First-principles data

HSE06 run on N3Sc2Ti2 (#2), phosphorus-on-nitrogen substitution (PN) (next to 3 Sc and 3 Ti), substitution level 1/15 finished: average DOS within approximately ±0.4 eV of the Fermi level = 0.295 states/eV per atom
PBEsol run on As2FeZr (#129), neutral zirconium on the iron site (ZrFe), 32-atom supercell finished: average DOS within approximately ±0.4 eV of the Fermi level = 0.667 states/eV per atom
r²SCAN+rVV10 run on IrOTi3 (#140) finished: average DOS within approximately ±0.4 eV of the Fermi level = 0.702 states/eV per atom
HSE06 run on Fe2HfNi3 (#44) finished: average DOS within approximately ±0.4 eV of the Fermi level = 0.439 states/eV per atom, DOS spin polarization near E_F = -18.48 %, largest local magnetic moment (spin contribution) = 3.143 Bohr magnetons, mixing energy relative to HfFe5 and HfNi5 in the F-43m structure = 24.74 meV atom⁻¹
PBEsol run on Hf2N3V (#164), neutral hafnium on the vanadium site (Hf(V)), 24-atom supercell (remark: doubtful) finished: average DOS within approximately ±0.4 eV of the Fermi level = 0.420 states/eV per atom
HSE06 run on Ba2Cr2O8Sr (#160), neutral oxygen vacancy (VO) (site 4 of 4), 26-atom supercell finished: average DOS within approximately ±0.4 eV of the Fermi level = 0.000 states/eV per atom, total spin magnetic moment of the cell = 6 Bohr magnetons, largest local magnetic moment (spin contribution) = 2.202 Bohr magnetons
r2SCAN run on Cu2Ge4La3Pt2 (#71) finished: average DOS within approximately ±0.4 eV of the Fermi level = 0.587 states/eV per atom
PBEsol run on VFe5C2 (P21) finished: average DOS within approximately ±0.4 eV of the Fermi level = 1.099 states/eV per atom, DOS spin polarization near E_F = -2.90 %, largest local magnetic moment (spin contribution) = 1.047 Bohr magnetons, mixing energy relative to V3C and Fe3C in the Pnma structure = -46.98 meV atom⁻¹
GFN1-xTB (tight binding) run on CGe4Si5 (#8) finished: average DOS within approximately ±0.4 eV of the Fermi level = 0.072 states/eV per atom
r2SCAN run on Ba4GaO (#31), neutral oxygen vacancy (VO), 24-atom supercell finished: average DOS within approximately ±0.4 eV of the Fermi level = 0.905 states/eV per atom
rev-vdW-DF2 run on Se5TaTe3W3 (#156), phosphorus-on-selenium substitution (PSe) (site 1 of 5), substitution level 1/15 finished: average DOS within approximately ±0.4 eV of the Fermi level = 0.343 states/eV per atom
LDA run on Au2CuZn4 (R-3m), neutral Cu vacancy, 28-atom cell (remark: doubtful) finished: average DOS within approximately ±0.4 eV of the Fermi level = 0.257 states/eV per atom
r2SCAN run on AgCu5Pd2 (#139), gallium-on-copper substitution (GaCu) (next to 2 Ag, 6 Cu and 4 Pd), substitution level 1/20 finished: average DOS within approximately ±0.4 eV of the Fermi level = 0.290 states/eV per atom
GAM run on Ga2NiSc6 (#189), neutral gallium vacancy (VGa), 27-atom supercell finished: average DOS within approximately ±0.4 eV of the Fermi level = 1.437 states/eV per atom, total spin magnetic moment of the cell = 0.004 Bohr magnetons, largest local magnetic moment (spin contribution) = 0.001 Bohr magnetons
r2SCAN run on Mg3RuPd2InGe2 (Amm2) finished: average DOS within approximately ±0.4 eV of the Fermi level = 0.384 states/eV per atom, Voigt–Reuss–Hill shear modulus = 38.71 GPa, modulus of elasticity (Hill average) = 103.5 GPa, mixing energy relative to Mg3RuPd2Ge3 and Mg3RuPd2In3 in the P-62m structure = -5.162 meV atom⁻¹, isotropic Poisson ratio (VRH) = 0.336, polycrystalline longitudinal sound velocity = 4.705 km/s
vdW-DF2 run on La2Lu4IrTe2 (Amm2) finished: average DOS within approximately ±0.4 eV of the Fermi level = 0.954 states/eV per atom
r2SCAN run on C15 Pt2Pu, aluminum-on-platinum substitution (AlPt), substitution level 1/16 finished: average DOS within approximately ±0.4 eV of the Fermi level = 1.139 states/eV per atom, DOS spin polarization near E_F = 70.87 %, total spin magnetic moment of the cell = 43.02 Bohr magnetons, largest local magnetic moment (spin contribution) = 5.239 Bohr magnetons
r²SCAN+SOC run on D022 VAl3 (I4/mmm), Be substituting for Al (site 2 of 2), 1 in 27 finished: average DOS within approximately ±0.4 eV of the Fermi level = 0.293 states/eV per atom
r²SCAN+D3(BJ) run on Ta5Ti2 (#139) finished: average DOS within approximately ±0.4 eV of the Fermi level = 1.475 states/eV per atom
r2SCAN run on Pd2TaV (#99) (remark: doubtful: the cells may be in different spin or electronic states, so their differences needn't come from the stated change) finished: average DOS within approximately ±0.4 eV of the Fermi level = 0.675 states/eV per atom, mixing energy relative to TaPd and VPd in the P4/nmm structure = 4.409 meV atom⁻¹
r2SCAN run on Ag2InSc (#225), gold-on-silver substitution (AuAg), substitution level 1/16 finished: average DOS within approximately ±0.4 eV of the Fermi level = 0.373 states/eV per atom
vdW-DF-C09 run on La2Ir3NiP4 (P-4m2) finished: average DOS within approximately ±0.4 eV of the Fermi level = 0.554 states/eV per atom
HSE06 run on CuNb3 (#129), neutral niobium vacancy (VNb) (next to 1 Cu and 13 Nb), 32-atom supercell finished: average DOS within approximately ±0.4 eV of the Fermi level = 0.698 states/eV per atom
BEEF-vdW run on Ca2GaGe4Pd3 (#115) finished: average DOS within approximately ±0.4 eV of the Fermi level = 0.390 states/eV per atom